Computed values

| crystal | case | method | Zr-O Wiberg bond order (bond to the leaving group) | intrinsic atomic orbital charge on the central Zr [e] | intrinsic atomic orbital charge on the leaving O [e] |
|---|---|---|---|---|---|
| TS2 structure on the Zr–O cleavage pathway of ZrF3-OZr(OH)3 (a molecular model of ZrO2) reacting with HF in water | 3 further explicit waters, etchant at 1 mol/L, a path on which the metal first binds the new group; at this point: 2 H transfers | ωB97M-V/SMD//B3LYP-D4 | 0.90 | 1.92 | -0.84 |